Formula, Symmetry, Case, Theory, Remark, Result, observed
Zr4IrSi4, C2/m, (11-2) surface, r2SCAN, -, surface energy 2.0 J/m², -
Mn3IrB, Pm-3m, (100) surface, r2SCAN, perhaps lowered by a distortion, surface energy 1.5 J/m², -
NbMgO3, R3c, -, r2SCAN, -, bulk modulus 185 GPa, -
La3V4O12, Pm, -, r2SCAN, -, volume 12 Å³ per atom, -
SnFeLaO5, Pbam, -, r2SCAN+U+rVV10, -, density 6.24 g/cm³; energy above competing phases 55 meV/atom, -
La6NiAl4SiO18, I4/mmm, -, HSE06, -, density 6.73 g/cm³; energy above competing phases 41 meV/atom, -
ScWCu2C, P-1, -, r2SCAN, -, volume 13 Å³ per atom, -
PtSi2O6, C2, -, r2SCAN, -, volume 12 Å³ per atom, -
VTaTi2N6, P-4m2, -, r2SCAN, -, volume 11 Å³ per atom, -
double perovskite IrCaBa2O6, -, -, r2SCAN+rVV10, -, formation energy -2.5 eV per atom, -
ZrAu2NiO4, Pm, -, r2SCAN+U, the magnetic order is undecided, magnetic moment 0.2 μB per atom, -
Ir4Mn3Ge, P-6m2, -, r2SCAN, -, largest atomic moment 3.62 μB; magnetisation 0.00 T; size of the spin polarisation at Fermi level 0.00 %; lead of parallel spins over the best other order -272 meV per magnetic atom, -
PtCaBaAs2, Cmc21, -, "PET-MAD, harmonic, on a structure that the potential relaxed and DFT didn't", -, "lowest optical phonon at Γ (negative if imaginary) by a learned potential 44 cm⁻¹; highest phonon at Γ without the LO shift by a learned potential 210 cm⁻¹; lowest phonon among the waves that double the cell (negative if imaginary) by a learned potential 29 cm⁻¹; most imaginary phonon (negative, or 0 if there is none) by a learned potential 0 cm⁻¹; top of the phonon spectrum by a learned potential 211 cm⁻¹; mean phonon frequency by a learned potential 126 cm⁻¹", -
Cd3HgTe4, P-43m, -, r2SCAN+rVV10, -, formation energy -0.4 eV per atom, -
AlCaC2, P-1, -, r2SCAN+rVV10, -, density 2.88 g/cm³; energy above competing phases 56 meV/atom; cohesive energy 5.61 eV/atom; states at Fermi level 0.03 per eV per atom, -
FeY2S4, Fd-3m, -, r2SCAN+rVV10, -, magnetic moment 0.0 μB per atom, -
HfPdBi2Se6, P-3m1, -, r2SCAN+rVV10, -, largest atomic moment 0.63 μB; magnetisation 0.00 T; lead of parallel spins over the best other order -22 meV per magnetic atom, -
TaCu2O4, P-1, -, r2SCAN+rVV10, -, volume 13 Å³ per atom, -
MoAl2O5, C2/c, -, r2SCAN, -, volume 9 Å³ per atom, -
IrNi2Cr, Pmma, -, r2SCAN, -, largest atomic moment 2.47 μB; magnetisation 0.00 T; size of the spin polarisation at Fermi level 0.00 %; lead of parallel spins over the best other order -89 meV per magnetic atom, -
BaNi3Se4, Cm, -, r2SCAN, -, magnetic moment 0.0 μB per atom, -
Ga2O3, Cmc21, -, HSE06, -, computed band gap 4.4 eV, Ga2O3 (C2/m): band gap 4.8 eV
SnZr2MgO6, Pmc21, -, r2SCAN+rVV10, -, density 5.53 g/cm³; energy above competing phases 198 meV/atom; cohesive energy 6.42 eV/atom, -
Sn2La2Te, I4/mmm, -, r2SCAN, -, density 6.72 g/cm³; energy above competing phases 23 meV/atom; cohesive energy 4.50 eV/atom; states at Fermi level 0.50 per eV per atom, -